formula  space group  case  method  N(E) within ~0.4 eV of E<sub>F</sub> [states/eV per atom]
ordered Ge<sub>0.5</sub>SiSn<sub>0.5</sub>C  P3m1  neutral antisite germanium on the silicon sublattice (next to 4 C), 24-atom cell  PBEsol  0.118
Ca1 Hf2 Mg1 P4  P4/mmm  neutral calcium vacancy, 32-atom cell  PBE  0.387